First-principles data

crystal, system, functional, electron affinity [eV]
1T-CCl2Sc2, "isolated sheet, layer count 3", HSEsol, 4.81
indium(III) arsenide, "(110) surface slab, thickness ≈ 11 Å, Sb substituted for the outermost As", DFT (PBE), 4.12